* β-phase Si3N4 (0001) surface functionalized with OH at 6.0 groups/nm² and NH at 6.0 groups/nm², etch step (*N)2(*NH)Si(OH) + HCl(g) → (*N)(*NH)SiCl(OH) + *NH (HCl breaking the Si-N back bond (to *N)), 1.50 nm² surface cell: transition-state theory on HSE06-D3(BJ)//r2SCAN+rVV10 with a ωB97M-V cluster correction (remark: r2SCAN+rVV10 missed its lab check on barriers; the surface is metastable, as it has a lower form) log10 of the rate of crossing the barrier in s⁻¹ (from the gas at 1 Torr, per free site, 25 °C) -44.4, log10 of the rate of crossing the barrier in s⁻¹ (from the gas at 1 Torr, per free site, 250 °C) -24.4, log10 of the rate of crossing the barrier in s⁻¹ (from the gas at 1 Torr, per free site, 600 °C) -13.6, log10 of the rate constant of crossing the barrier in s⁻¹ (from the adsorbed state, 25 °C) -39.7, log10 of the rate constant of crossing the barrier in s⁻¹ (from the adsorbed state, 250 °C) -17.5, log10 of the rate constant of crossing the barrier in s⁻¹ (from the adsorbed state, 600 °C) -5.6
* interstitial Pb in amorphous SiO2, q = 0, average of the lowest-energy sites of the cells: r²SCAN (remark: not checked against measurements; a learned potential made the glass) solution energy (against bulk Pb) 2.42 eV, solution energy (against a free Pb atom) -0.39 eV